Simulation summary

GGA-PBEsol run on InGa2Al2BAs6 (Cm) finished: mixing energy relative to Ga3Al2BAs6 and In3Al2BAs6 in the Cm structure = 3.616 meV atom⁻¹